First-principles data

| compound | space group | functional | remark | result |
|---|---|---|---|---|
| Pd2Si | P63/mmc | PET-OMat-S (machine-learned potential) | - | elastic constant C11 212.3 GPa; elastic constant C12 242.9 GPa; elastic constant C13 130.3 GPa; elastic constant C33 178.6 GPa; elastic constant C44 55.98 GPa |
| Sb2AlP3 | P3m1 | PBE | - | density of states within about 0.2 eV of the Fermi level 0.088 states/eV per atom |
| ordered Sn0.5Ge0.5 | I-4m2 | GFN1-xTB (tight binding) | without LO-TO splitting | highest zone-center phonon frequency 181 cm⁻¹ |
| Si4Ge3C | P-43m | GFN1-xTB (tight binding) | - | volume 19 Å³ per atom |